First-principles data

Within harmonic transition-state theory on optB88-vdW//rev-vdW-DF2, the reaction Ru(C6H6)(chd)* → Ru(cyclo[CH2CHCHCHCHCH])(C6H6)* + H* on Ru(10-15) (chd: 1,3-cyclohexadiene) (remark: the same calculation in rev-vdW-DF2 missed its lab check on barriers; DFT didn't follow the whole path) is found to have a log10 of the forward rate constant in s⁻¹ (200 °C) of 8.4, a log10 of the forward rate constant in s⁻¹ (300 °C) of 9.1, a log10 of the forward rate constant in s⁻¹ (400 °C) of 9.6, a log10 of the backward rate constant in s⁻¹ (300 °C, per site at unit coverages) of -10.0 and a log10 of the reaction probability per collision from the gas (300 °C) of 0.0.

OH* → H* + O* on Mo(110) was studied in harmonic transition-state theory on rev-vdW-DF2 (remark: this method missed its lab check on barriers), where its log10 of the forward rate constant in s⁻¹ (200 °C) equals 8.0, its log10 of the forward rate constant in s⁻¹ (300 °C) equals 8.9, its log10 of the forward rate constant in s⁻¹ (400 °C) equals 9.6 and its log10 of the backward rate constant in s⁻¹ (300 °C, per site at unit coverages) equals -1.6.

the reaction AlH3(N(CH3)3)* → AlH2(N(CH3)3)* + H* on Ir(111) was studied in harmonic transition-state theory on RPBE//rev-vdW-DF2 (remark: it probably has a faster way to split), where its log10 of the forward rate constant in s⁻¹ (200 °C) equals 12.3, its log10 of the forward rate constant in s⁻¹ (300 °C) equals 12.5, its log10 of the forward rate constant in s⁻¹ (400 °C) equals 12.6, its log10 of the backward rate constant in s⁻¹ (300 °C, per site at unit coverages) equals 11.3 and its log10 of the reaction probability per collision from the gas (300 °C) equals 0.0.

the reaction Al(C2H5)(Cp)* → Al(Cp)* + C2H5* on Al/Co-terminated CoAl(110) was studied in harmonic transition-state theory on rev-vdW-DF2 (remark: this method missed its lab check on barriers), where its log10 of the forward rate constant in s⁻¹ (200 °C) equals 1.1, its log10 of the forward rate constant in s⁻¹ (300 °C) equals 2.9, its log10 of the forward rate constant in s⁻¹ (400 °C) equals 4.2 and its log10 of the backward rate constant in s⁻¹ (300 °C, per site at unit coverages) equals 5.0.

Within harmonic transition-state theory on RPBE//rev-vdW-DF2, O elimination from cyclo[C(CH2CH3)(O)CHCHCHCH]* to give (EtCp)* + O* on Rh(211) is found to have a log10 of the forward rate constant in s⁻¹ (200 °C) of 6.2, a log10 of the forward rate constant in s⁻¹ (300 °C) of 7.4, a log10 of the forward rate constant in s⁻¹ (400 °C) of 8.2 and a log10 of the backward rate constant in s⁻¹ (300 °C, per site at unit coverages) of -3.3.